formula & space group & case & theory & remark & result \\
\hline
orthorhombic Co3Cu & No. 65 & - & EAM (force field) & without LO-TO splitting & highest-frequency Γ mode without LO–TO splitting 310 cm^-1 \\
hexagonal Ru5Pt & No. 187 & -0.75% equibiaxial strain in (0001) & DFT-PBE & - & average volume per atom 14.0 Å3/atom \\
tetragonal LaTaO4 & No. 115 & - & MACE-MPA-0 (machine-learned potential) & - & ΔE_f -3.09 eV atom⁻¹ \\
tetragonal ZrSiTe & No. 129 & uniaxial strain ∥ [110]: -3% & r²SCAN+rVV10 & doubtful: it relaxed to a cell whose proportions differ from the given one's by over 8%; without LO-TO splitting & highest-frequency Γ mode without LO–TO splitting 342 cm^-1 \\